Ni3N in R-3c, #167 / PBEsol / mass density: 8.26 g/cm^3 / decomposition energy ΔE_d (compound minus competing phases): 13 meV/atom / total density of states (TDOS) at E_F: 0.48 per eV per atom; vs experiment: Ni3N (P6322): density = 7.91 g/cm³ (X-ray)
Mg6Ga2N in P4/mmm, (112) surface / r²SCAN / surface formation energy: 0.92 J/m^2
SnSrCs2O3 in P2_1/m, #11 / r²SCAN / V/N: 25.3 Å^3/atom
Na4PdAu3 in Im-3m / r²SCAN / mass density: 8.28 g/cm^3 / decomposition energy ΔE_d (compound minus competing phases): 152 meV/atom / cohesive energy (E_coh): 2.51 eV atom⁻¹ / total density of states (TDOS) at E_F: 0.22 per eV per atom